Calculated properties

Compound & Functional & Minimum distance across the interface d$_{min}$ [angstrom] & Interface dipole [eV] \\
\hline
Yb(100) (Fm$\bar{3}$m) deposited on BaMoO$_{4}$(112) (I4$_{1}$/a), coincidence cell 2 & r²SCAN+rVV10 & 2.15 & -0.528 \\